DFT results

formula	space group	theory	result
Ga2GeTe	I-42d, tetragonal	r²SCAN+rVV10	percent change of axes for 1 percent of volume (a) 0.34; percent change of axes for 1 percent of volume (c) 0.32
Zr2Ni2Sn	P4/mbm	DFT-r2SCAN	percent change of axes for 1 percent of volume (a) 0.31; percent change of axes for 1 percent of volume (c) 0.38
TaW	Imma	DFT-r2SCAN	percent change of axes for 1 percent of volume (a) 0.33; percent change of axes for 1 percent of volume (b) 0.30; percent change of axes for 1 percent of volume (c) 0.38
Mg3TeSe2	Cc, monoclinic	r²SCAN+rVV10	percent change of axes for 1 percent of volume (a) 0.33; percent change of axes for 1 percent of volume (b) 0.34; percent change of axes for 1 percent of volume (c) 0.33